Computed values

triclinic NiMnB₂P₂ (P1), at the lattice parameters of MnIrB₂P₂
functional: DFT-PBEsol
near-Fermi-level density of states (DOS, window half-width ≈ 0.2 eV): 0.469 states/eV per atom
spin polarization around the Fermi energy: -27.00 %
largest local spin magnetic moment μ_spin: 2.385 μB

hexagonal TaC (P6₃/mmc), optimized from the NiAs prototype
functional: DFT-PBEsol
crystallographic density D_x: 13.88 g cm⁻³
mean nearest-neighbour distance: 2.264 angstrom
length of lattice vector a: 3.106 angstrom
length of lattice vector c: 5.526 angstrom
closest interatomic contact involving tantalum: 2.264 angstrom
measured: TaC (NaCl type, Fm-3m): density = 14.53 g/cm³ (theoretical (from lattice))

trigonal AgLi₂HF₂ (P-3m1), biaxially strained by -1.5% in the (0001) plane
functional: DFT-PBEsol
length of lattice vector a: 2.862 angstrom
length of lattice vector c: 8.208 angstrom
crystallographic density D_x: 4.585 g cm⁻³
mean nearest-neighbour distance: 2.067 angstrom
shortest center-to-vertex distance in the H coordination polyhedron: 2.035 angstrom
maximum distance from H to its first-shell neighbors: 2.035 angstrom

orthorhombic Mo₅WC₆ (Amm2)
functional: MACE-MPA-0 (machine-learned potential)
atomic volume: 10 Å3/atom